DFT results

formula  symmetry  case  method  result
HfZrO4  Pmmn  +0.5% uniaxial strain along [100]  PBE  longest distance from Hf to its first shell of neighbours 2.071 Å; mean transverse strain -0.171 %
HfNb3O8  Immm  at 3 GPa  r2SCAN  longest distance from Hf to its first shell of neighbours 2.085 Å; change in volume -1.167 %
hafnium zirconium oxide HfZr$_{3}$O$_{8}$  Amm2, orthorhombic  (001) biaxial strain, ε = -0.5%  PBE  longest distance from Hf to its first shell of neighbours 2.062 Å; strain normal to the (001) plane 0.217 %
hafnium tin oxide Hf$_{3}$SnO$_{8}$  Pmm2, orthorhombic  +2% [100] uniaxial strain  PBE  longest distance from Hf to its first shell of neighbours 2.075 Å; mean transverse strain -0.727 %
GeHf$_{2}$O$_{8}$Sn  Cmmm, orthorhombic  (010) biaxial strain, ε = -1.5%  r2SCAN  longest distance from Hf to its first shell of neighbours 2.088 Å
CrB-type AlHf  -  at a pressure of 15 GPa  r2SCAN  longest distance from Hf to its first shell of neighbours 3.174 Å; change in volume -9.380 %
HfN$_{2}$OZr  Cm, monoclinic  (010) biaxial strain, ε = +1.5%  r2SCAN  longest distance from Hf to its first shell of neighbours 2.368 Å; strain normal to the (010) plane -0.961 %
hafnium tin oxide HfSnO$_{4}$  Cmmm, orthorhombic  -  PBEsol  longest distance from Hf to its first shell of neighbours 2.080 Å
GeHfO$_{8}$SnZr  Pm, monoclinic  -1% [001] uniaxial strain  PBEsol  longest distance from Hf to its first shell of neighbours 2.094 Å; mean transverse strain 0.376 %
CHf$_{2}$Si  Pmmn, orthorhombic  at a pressure of 12 GPa  r2SCAN  longest distance from Hf to its first shell of neighbours 2.239 Å; change in volume -6.523 %
hafnium zirconium nitride Hf$_{2}$Zr$_{3}$N$_{5}$  C2/m, monoclinic  (010) biaxial strain, ε = +1.2%  PBEsol  longest distance from Hf to its first shell of neighbours 2.269 Å; strain normal to the (010) plane -0.859 %
hafnium vanadium oxide HfVO$_{4}$  Pc, monoclinic  (010) biaxial strain, ε = -0.75%  PBEsol  longest distance from Hf to its first shell of neighbours 2.213 Å; strain normal to the (010) plane 0.850 %
GeHfSi$_{7}$Ti$_{7}$  Pm, monoclinic  at a pressure of 3 GPa  r2SCAN  longest distance from Hf to its first shell of neighbours 2.822 Å; change in volume -1.879 %
HfO$_{4}$Si  Cmmm, orthorhombic  +1.5% [001] uniaxial strain  PBE  longest distance from Hf to its first shell of neighbours 2.104 Å; mean transverse strain -0.439 %
HfTa2C3  C2/m  +1.5% uniaxial strain along [010]  PBE  longest distance from Hf to its first shell of neighbours 2.304 Å; mean transverse strain -0.339 %
o-HfO$_{2}$  Pca2$_{1}$, orthorhombic  (001) biaxial strain, ε = +3%  PBEsol  longest distance from Hf to its first shell of neighbours 2.338 Å; strain normal to the (001) plane -1.662 %